DFT results

BaBi2O4 in R-3m, #166, ultrathin sheet, 3 layers by r²SCAN+D3(BJ) → E_vac − E_CBM 2.05 eV
CaPtZn3 in Cmcm, (110) surface, 15.4 Å film by PBEsol → density of states within about 0.2 eV of the Fermi energy 0.390 states/eV per atom
FeNi3P2 in C2/c, #15 by LDA → calculated energy band gap 0.00 eV
Cd5MgS2Te4 in P1, #1, neutral Mg_Cd defect (site 3 of 5), 24-atom cell, from the pure elements by r²SCAN → defect formation energy -1.16 eV
AlRhRuSi in F-43m, #216 by HSE06 (remark: doubtful: it includes the strain energy of another functional's geometry) → formation energy from the elements -1.03 eV per atom
Bi4O11Ta2 in P-1, #2, Cd_Bi defect (site 3 of 4), 1 in 8 by DSH → calculated largest energy gap near the Fermi level 2.416 eV, calculated energy of the lowest unoccupied state relative to the highest occupied state 1.617 eV, net spin magnetization integrated over the cell 1 Bohr magnetons, maximum spin magnetic moment on a single atom 0.206 Bohr magnetons
ordered Mg0.5Cd0.5S(0 1 0) surface in Pna21, #33, 8.1 Å film by r²SCAN → calculated direct band gap 3.104 eV
Ta3Pd7Au2 in I4/mmm, Ti substituting for Ta (next to 12 Pd), 1 in 6 by HSE06 → density of states within about 0.4 eV of the Fermi energy 0.353 states/eV per atom
BaSrCl4 in R-3m, (11-20) surface, 7.5 Å film by HSE06 → E_vac − E_CBM 1.20 eV
GeSi2Sn3 in Cm, #8 by PBEsol → wavenumber of the lowest-lying optical phonon at the Brillouin zone centre (negative if imaginary) 43.21 1/cm
MgCd2SSe2 in Immm by r²SCAN → cell length a 3.922 Å, lattice parameter b 5.541 Å, unit cell dimension c 11.80 Å
NbPt3Rh, slab cut parallel to the (001) plane, about 8 Å thick ({110} on the underlying tetragonal axes) by HSEsol → density of states within about 0.2 eV of the Fermi energy 0.504 states/eV per atom
AsB4P2Sb in R3m, #160, neutral V_Sb defect, 72-atom cell by mBEEF → net spin magnetization integrated over the cell 0.999 Bohr magnetons, maximum spin magnetic moment on a single atom 0.340 Bohr magnetons
ordered InSe0.75S0.25, ultrathin sheet by PBEsol (remark: doubtful: the cell and its end members may not have kept one structure) → mixing energy relative to isostructural InSe and InS sheets 2.469 meV atom⁻¹
Al2BaGe2(1 0 0) surface in I4/mmm, #139, 6.4 Å film by vdW-DF2 (remark: doubtful) → density of states within about 0.2 eV of the Fermi energy 0.431 states/eV per atom
Ga2O7Ti2 in P21/c, #14, neutral V_Ti defect, 44-atom cell, from the pure elements by MACE-MPA-0 (machine-learned potential) → defect formation energy 12.17 eV